{"compound": "Sr2SmCu2NbO8", "space_group": "I4/mcm", "method": "r²SCAN", "m_h* (ab plane) [m₀]": 0.42}
{"compound": "BaCdOS", "space_group": "P63mc, No. 186", "method": "r²SCAN", "m_h* (ab plane) [m₀]": 4.1, "m_h* along c [m₀]": 2.8}